crystal, system, theory, result
the third intermediate in the aqueous cleavage of the Ge-O bond of Ge(OH)F2-OSiH3 (a cluster model of SiGe's oxide) by F⁻, "3 further explicit waters, etchant at 1 mol/L, associative path; at this point: adduct", ωB97M-V/SMD//B3LYP-D4, Wiberg bond order between the central Ge and the leaving O 0.48; IAO charge on the central Ge atom 1.77 e; IAO-derived partial atomic charge on the O being displaced -0.94 e
aqueous first transition state for cleaving the Ge-O bond of Ge(OH)₃-OGe(OH)₃ (a GeO₂ cluster) by acid hydrolysis involving H₃O⁺, "1 further explicit water, etchant at 1 mol/L, associative path; at this point: Ge-O forms", ωB97M-V/SMD//B3LYP-D4, Wiberg bond order between the central Ge and the leaving O 0.73; IAO charge on the central Ge atom 1.79 e; IAO-derived partial atomic charge on the O being displaced -0.93 e; Wiberg index of the developing Ge···O bond 0.09
the second intermediate in the aqueous cleavage of the Ge-O bond of Ge(OH)F2-OSiH3 (a cluster model of SiGe's oxide) by acid hydrolysis with H3O⁺, "3 further explicit waters, etchant at 1 mol/L, associative path; at this point: adduct", ωB97M-V/SMD//B3LYP-D4, Wiberg bond order between the central Ge and the leaving O 0.73; IAO charge on the central Ge atom 1.83 e; IAO-derived partial atomic charge on the O being displaced -0.98 e
first activated complex in the rupture of the Ge-O bond of the GeO₂ model cluster Ge(OH)₃-OGe(OH)₃ by the F⁻ anion in aqueous medium, "no further explicit waters, etchant at 1 mol/L, associative path; at this point: Ge-F forms", ωB97M-V/SMD//B3LYP-D4, Wiberg bond order between the central Ge and the leaving O 0.72; IAO charge on the central Ge atom 1.76 e; IAO-derived partial atomic charge on the O being displaced -0.95 e; Wiberg index of the developing Ge···F bond 0.14
the third transition state in the aqueous cleavage of the Ge-O bond of Ge(OH)3-OSiH3 (a cluster model of SiGe's oxide) by acid hydrolysis with H3O⁺, "1 further explicit water, etchant at 1 mol/L, associative path; at this point: Ge-O breaks and H transfer", ωB97M-V/SMD//B3LYP-D4, Wiberg bond order between the central Ge and the leaving O 0.08; IAO charge on the central Ge atom 1.80 e; IAO-derived partial atomic charge on the O being displaced -0.87 e